DFT results

Q: What does MS1 give for YLuO2H2 (P-4m2)?
A: The hole mass (harmonic mean over directions) is 1.552 m_e.